First-principles data

trigonal GaAlAsSb (P3m1) / DFT (PBEsol) (remark: doubtful: it includes the strain energy of another functional's geometry) / formation energy -0.2 eV per atom
monoclinic Co2Ir7Ag2Cu (Pm) / SevenNet-l3i5 (machine-learned potential) / formation energy 0.1 eV per atom
orthorhombic CsCuO (Cmcm) / DFT (PBEsol) / formation energy -1.0 eV per atom
trigonal Co3Al2Fe (P-3m1) / WC / formation energy -0.4 eV per atom
rhombohedral Zn5SeTe4 (R3m) / WC (remark: doubtful: it includes the strain energy of another functional's geometry) / formation energy -0.3 eV per atom
GaIn2P2As (Cm) / DFT (PBEsol) / formation energy -0.2 eV per atom
rock-salt hafnium mononitride / DFT (PBEsol) (remark: doubtful: it includes the strain energy of another functional's geometry) / formation energy -1.9 eV per atom; vs experiment: formation enthalpy = -88.2 kcal/mol, or -1.91 eV/atom (B1, 298 K)
monoclinic AlIn2GaN4 (Cm) / PET-OMAD-S (machine-learned potential) / formation energy -0.5 eV per atom
trigonal Sn2GeSeTe2 (P3m1) / DFT (PBEsol) (remark: doubtful: it includes the strain energy of another functional's geometry) / formation energy -0.3 eV per atom
W2MoVS8 (P3m1) / PBE+D3(BJ) / formation energy -1.0 eV per atom
MoP2 (C2/m) / PET-MAD-S 1.6 (machine-learned potential) / formation energy -0.5 eV per atom
orthorhombic SiGeO4 (Cmmm) / PW91 (remark: doubtful: it includes the strain energy of another functional's geometry) / formation energy -2.1 eV per atom
orthorhombic NiPd3Pt2Si3 (Amm2) / SevenNet-l3i5 (machine-learned potential) / formation energy -0.7 eV per atom
rhombohedral Sr3CdIrO6 (R-3c) / MACE-MPA-0 (machine-learned potential) / formation energy -2.1 eV per atom
orthorhombic SnGe2N4 (Imma) / PET-OMat-S (machine-learned potential) / formation energy 0.1 eV per atom
CuSnO2 (P4mm), sheet, 1 layer / MACE-MPA-0 (machine-learned potential) (remark: doubtful: it includes the strain energy of another functional's geometry) / formation energy -1.0 eV per atom